Task: estimate the r²SCAN+rVV10 result for the etch step (*O)SiF3 + CF4(g) → *OCF3 + SiF4(g) (CF4 breaking the last Si-O back bond; once the site has reacted with 2 HF) on hydroxylated (101) face of α-cristobalite (SiO2) bearing 4.9 Q³ silanols per nm² (simulation box with 1.63 nm² in-plane area).
Answer: Si-F distance at the transition state (a bond that the reaction forms) 1.67 Å, O-C distance at the transition state (a bond that the reaction forms) 2.59 Å, F-C distance at the transition state (a bond that the reaction breaks) 2.36 Å and Si-O distance at the transition state (a bond that the reaction breaks) 1.77 Å

Task: estimate the DFT-r2SCAN result for a Zn atom (bonded to 4 O; 3.27 Å from the defect) at an O vacancy (charge 0; the missing O was bonded to 1 Ga and 2 Zn; nearest metals Zn at 1.6 Å, Ga at 1.7 Å, Zn at 1.8 Å, Zn at 2.7 Å and Zn at 3.3 Å) in amorphous InGaZnO4 (remark: not checked against measurements; a learned potential made the glass; with the core hole its sign may differ).
Answer: initial-state Zn 1s binding-energy shift (relative to its element's mean in the defect-free film) -0.33 eV and initial-state Zn 1s binding-energy shift (relative to the same atom without the defect) 0.06 eV

Task: estimate the r²SCAN ΔSCF on r²SCAN+rVV10 geometries result for a surface O atom (bonded to 3 Hf, and to Hf of the adsorbate; 1.0 Å below the adsorbate-free surface's top heavy atom) beside the adsorbed product of the step (O)2Hf(C5H5)(NMe2)* + H2O → (O)2Hf(C5H5)(OH)* + HNMe2 (earlier: HfCp(NMe2)3 binds at O-H and loses NMe2 as HNMe2, then the grafted group loses NMe2 as HNMe2 to another O-H) on hydroxylated monoclinic HfO2(-111), with 2.3 terminal OH and 2.3 bridging OH per nm² (coverage 0.76 per nm²) (remark: its lab check passed, but had no case like this; the product may have lower forms).
Answer: core-level O 1s binding energy (from the vacuum level of the adsorbate-free surface, calibrated to one measured line) 535.40 eV, core-level O 1s binding-energy shift (relative to the substrate's own line) 0.19 eV, initial-state part of the O 1s shift (relative to the substrate's own line) 0.22 eV and final-state (screening) part of the O 1s shift (relative to the substrate's own line) -0.03 eV

Q: What does optB88-vdW//rev-vdW-DF2 give for the reaction Ru(Me-amd)2(CO)2* + H* → Ru(Me-amd)(CO)2* + HMe-amd* on Ru(0001) precovered with 5.0 H per nm² (1.59 nm² cell, HMe-amd: N,N'-dimethylacetamidine, Me-amd: N,N'-dimethylacetamidinate) (remark: the same calculation in rev-vdW-DF2 missed its lab check on clean surfaces' barriers; the saddle has no imaginary mode on a rigid slab; the search may have missed a lower arrangement of the layer; the clean surface's value is doubtful; the barrier may be too low, as DFT didn't follow the whole path; DFT didn't follow the whole path; the clean surface's cell may differ in width)?
A: The energy of the transition state less that on the clean surface, both relative to the gas is -0.09 eV.

Task: estimate the rev-vdW-DF2 result for the band of the bend of OH bonded to two Al (the highest in wavenumber of 3 such; 4 modes per cell) at the reacting site before the step O-H* + O-HfCl3* → (O)2HfCl2* + HCl (earlier: HfCl4 binds at O-H and loses Cl as HCl) on hydroxylated α-Al2O3(0001) surface with 15.3 bridging OH groups per nm² (computational cell 1.4 nm² in area) (remark: not checked against measurements).
Answer: infrared intensity (per cell, field normal to the surface) 56 km/mol

Q: What does HSE06 on r²SCAN geometries give for a Zn atom (bonded to 4 O; 3.05 Å from the defect) at an O vacancy holding one H (charge -1; as H on metal; the missing O was bonded to 2 In and 2 Zn; nearest metals In at 1.3 Å, In at 1.7 Å, In at 2.8 Å, Zn at 3.8 Å and Ga at 3.8 Å) in amorphous 3:1:2 indium-gallium-zinc oxide (remark: such values missed their lab check; a learned potential made the glass; metals trap two of the electrons, and in HSE06 such forms are almost never as stable as charge +1)?
A: The quadrupole coupling C_Q of ⁶⁷Zn is 16.2 MHz.

Task: estimate the RPBE//rev-vdW-DF2 result for CH2CHCH2 on Mo(321) (slab area 1.11 × 10⁻¹⁴ cm² per cell).
Answer: mean formation energy per adsorbate (6.3 per nm², against CH4(g) and H2(g)) 3.68 eV and mean formation energy per adsorbate (7.2 per nm², against CH4(g) and H2(g)) 3.84 eV

Q: What does harmonic transition-state theory on rev-vdW-DF2 give for the transfer of hfac from adsorbed Rh(hfac)(CO) to the Rh(111) surface to leave adsorbed Rh(CO) (hfac: hexafluoroacetylacetonate) (remark: this method missed its lab check on barriers)?
A: The log10 of the forward rate constant in s⁻¹ (200 °C) is 5.8, the log10 of the forward rate constant in s⁻¹ (300 °C) is 7.0, the log10 of the forward rate constant in s⁻¹ (400 °C) is 7.9 and the log10 of the backward rate constant in s⁻¹ (300 °C, per site at unit coverages) is 8.7.

Task: estimate the DFT-r2SCAN result for H at the coincidence interface of Rh(111) with Ti(0001) (one solute atom per 1.00 nm², matched at 16:13 surface cells, rotated by 13.9°, Ti strained by 1.6% and 1.6%) (remark: not checked against measurements; an idealized interface, with no sites tried inside the Ti; the conductor would break within itself first).
Answer: free-surface segregation energy from an interstitial site in bulk Rh (negative if bound) (solute on the Ti fracture surface) -1.45 eV

Q: What does HSE06-D3//r²SCAN+rVV10 give for AlMe3 adsorbed on a free monolayer of MoS2, with one top S in 16 missing (not dissociated, surface concentration 0.72E14 cm-2) (remark: not checked against measurements; counts from the monomer, though the vapour can be largely dimers)?
A: The adsorption energy (negative if bound) is -0.89 eV.

Task: estimate the optB88-vdW//r²SCAN+rVV10 result for dicarbonyl(cyclopentadienyl)(ethyl)ruthenium adsorbed on Si(100)-(2×1), with one H on each dimer atom (1.18 nm² cell) (remark: not checked against measurements).
Answer: molecular adsorption energy (negative if bound) -0.68 eV

Q: What does LC-ωPBE-D3(BJ)/SMD//B3LYP-D4 give for the aqueous cleavage of the Si-Si bond of SiH2(OH)-SiH2CH3 (a cluster model of carbon-doped silicon) by F⁻ (3 added explicit waters, c(etchant) = 1 mol/L, along the associative path) (remark: this method missed its lab check; no saddle was found, so a constrained structure stands in for it)?
A: The Gibbs energy of the first transition state relative to the separated reactants (Si-F forms, 25 °C) is 51.9 kJ/mol.

Task: estimate the RPBE on rescaled r²SCAN geometries result for an isolated 0.67 nm thick (110) slab of W (tungsten) (#229) (thickness of 3 atomic planes).
Answer: density of states at the Fermi level 0.899 states/(eV atom)

Q: What does DFT-HSE06 give for an interstitial N2 molecule in amorphous In-Ga oxide (In:Ga = 2:1) (at a site beside a void where it rests at charge 0 as an N2 molecule, with N bonded to In at 2.58 Å, and N bonded to no metal, Fermi level at the conduction band minimum, against N2 gas) (remark: a learned potential made the glass; not checked against measurements; without dispersion; one site in one model; includes a lasting rearrangement of the glass)?
A: The formation energy (charge 0) is 1.10 eV.